Calculated properties

When AuIn6Sn2 (space group P-62m) is calculated with r2SCAN, the unscreened intraband plasma energy is 5.96 eV, the lowest plasmon excitation energy is 11.70 eV, the −ε′/ε″ (633 nm) is 1.2, the percentage of solar radiation absorbed by an opaque slab is 18 %, the visible light transmittance of a 10 nm film is 12 % and the width of the hyperbolic frequency range is 0.00 eV.
We ran r2SCAN on Ti3AgZn4 (space group Pmmm) and found that its cell volume per atom is 15 Å^3/atom.
When Co2Si-type Ni2Ge is calculated with r2SCAN, the absorptive part of the interband relative permittivity at 3 eV is 9.9 and the absorptive part of the interband relative permittivity at 5 eV is 12.
When monoclinic Sc2Ta3C4 (space group C2/m) is calculated with r2SCAN (remark: metallic, and in good metals electrons carry most of the heat), the bulk modulus divided by modulus of rigidity is 1.43, the longitudinal sound velocity is 6.49 km s⁻¹, the S-wave velocity VS is 3.90 km s⁻¹, the average speed of sound is 4.32 km s⁻¹, the ΘD is 550 K and the κph,min is 1.5 W m⁻¹ K⁻¹.